Computed values

ZrTiP2Cl2 (Pm)
functional: rVV10
modulus of rigidity (Hill average): 19.00 GPa
VRH Young's modulus: 47.81 GPa
Poisson's ratio ν_H in the Hill approximation: 0.258